GGA-PBEsol predicts that rock-salt TiC in No. 225 (-0.8% isotropic strain within the (001) plane) has a resistivity times mean free path, ρλ (along c) of 22.58 10⁻¹⁶ Ω m², an energy relative to the unstrained cell of 2.450 meV/atom and a mean in-plane stress, positive in tension of -5.143 GPa. r²SCAN gives trigonal Nb2C in No. 164 a resistivity times mean free path, ρλ (along c) of 22.96 10⁻¹⁶ Ω m². GGA-PBEsol predicts that L12 TiPd3 in No. 221 (uniaxial strain ∥ [001]: -0.8%) has a resistivity times mean free path, ρλ (along c) of 31.96 10⁻¹⁶ Ω m², an energy relative to the unstrained cell of 0.510 meV/atom and a uniaxial stress, positive in tension of -1.473 GPa. PBE+D3 predicts that hexagonal Be in No. 194 (external pressure of 2.5 GPa) has a resistivity times mean free path, ρλ (along c) of 24.95 10⁻¹⁶ Ω m². GGA-PBEsol gives hexagonal Sc2Al in No. 194 a resistivity times mean free path, ρλ (along c) of 8.091 10⁻¹⁶ Ω m². r²SCAN gives hcp Zn in P63/mmc (-1.2% biaxial strain in the (0001) plane) a resistivity times mean free path, ρλ (along c) of 7.231 10⁻¹⁶ Ω m² and a mean in-plane stress, positive in tension of -3.121 GPa. GGA-PBEsol predicts that rutile RuO2 (uniaxial strain ∥ [001]: +1%) has a resistivity times mean free path, ρλ (along c) of 11.39 10⁻¹⁶ Ω m², an energy relative to the unstrained cell of 1.299 meV/atom and a uniaxial stress, positive in tension of 4.246 GPa. GGA-PBEsol gives AuCu3-type LaPd3 (under biaxial strain of -3.6% in the (001) plane, other dimensions fixed) a resistivity times mean free path, ρλ (along c) of 17.52 10⁻¹⁶ Ω m², an energy relative to the unstrained cell of 45.99 meV/atom and a mean in-plane stress, positive in tension of -12.80 GPa. GGA-PBEsol gives tetragonal Na2Zn in No. 140 (at the lattice parameters of Na2Au) a resistivity times mean free path, ρλ (along c) of 7.747 10⁻¹⁶ Ω m². r²SCAN+D3(BJ) gives Al3N2As in P3m1 a resistivity times mean free path, ρλ (along c) of 27.88 10⁻¹⁶ Ω m². r²SCAN predicts that AlB2-type TiB2 has a resistivity times mean free path, ρλ (along c) of 26.36 10⁻¹⁶ Ω m². GGA-PBEsol gives rhombohedral Au5Pd in No. 155 a resistivity times mean free path, ρλ (along c) of 10.35 10⁻¹⁶ Ω m².